Calculated properties

As measured, unstrained SiC (4H, P63mc) has a hole mass of 1 m_e (density-of-states). With PBE, we obtain for 8H-silicon carbide (+1.5% biaxial strain in the (0001) plane, other dimensions held) (remark: doubtful) a hole mass (harmonic mean over directions) of 0.602 m_e.

With LDA, we obtain for Zn5Mg2S6Se (R3m) a hole mass (harmonic mean over directions) of 0.561 m_e.

Calculations on ScInO3 (C2/m) with PBE yield a hole mass (harmonic mean over directions) of 2.734 m_e.

Calculations on chalcopyrite CuBS2 (+1.2% biaxial strain in the (001) plane) with LDA yield a hole mass (harmonic mean over directions) of 0.593 m_e.

With PBE+U, we obtain for Gd3LaO6 (Pm) a hole mass (harmonic mean over directions) of 1.051 m_e and a largest spin moment on one atom of 6.842 μB.

Calculations on Zr2LaKO6 (P4/mmm) with AM05 (remark: doubtful) yield a hole mass (harmonic mean over directions) of 1.594 m_e.

Calculations on LuYLa2O6 (P3m1) (-3% biaxial strain in the (0001) plane) with r2SCAN (remark: doubtful) yield a hole mass (harmonic mean over directions) of 1.987 m_e.

Calculations on Sn2GeSiO8 (I-4) (+1.6% biaxial strain in the (110) plane) with revTPSS (remark: doubtful) yield a hole mass (harmonic mean over directions) of 0.947 m_e.

With PBE, we obtain for ordered SnS1.25Se0.75 (Cm) (-1% biaxial strain in the (001) plane) (remark: doubtful) a hole mass (harmonic mean over directions) of 0.712 m_e.

With PBE+D3, we obtain for CdI2-type MgI2 (P-3m1) (+2.4% biaxial strain in the (0001) plane) (remark: doubtful) a hole mass (harmonic mean over directions) of 0.658 m_e, an energy relative to the unstrained cell of 7.121 meV/atom and a mean in-plane stress, positive in tension of 1.315 GPa.

Calculations on HfZrBr8 (P2) with PBE+D3(BJ) (remark: doubtful) yield a hole mass (harmonic mean over directions) of 1.328 m_e.

With LDA, we obtain for W3MoSe6Te2 (P3m1) (-0.75% biaxial strain in the (0001) plane) a hole mass (harmonic mean over directions) of 0.963 m_e.